Formula  Space group  Method  Result
In2(CN2)3  R-3c, rhombohedral  HSE06  calculated least direct gap 3.37 eV
Ac2O2(CN2)  P-3m1  HSE06  calculated least direct gap 4.72 eV
ZnGeO3 ilmenite  -  HSE06  calculated least direct gap 4.62 eV
Mg2OF2  P-3m1, trigonal  HSE06  calculated least direct gap 7.00 eV
K2ZrAs2O6  R-3m, rhombohedral  HSE06  calculated least direct gap 4.68 eV; density 3.95 g/cm³; energy above competing phases 42 meV/atom
RbSbO2  C2/c, monoclinic  HSE06  calculated least direct gap 3.13 eV
ZnGaSnP3  Cc, monoclinic  HSE06  calculated least direct gap 1.86 eV; density 4.37 g/cm³; energy above competing phases 12 meV/atom
CsBa3SnBi  R3m, rhombohedral  HSE06  calculated least direct gap 0.86 eV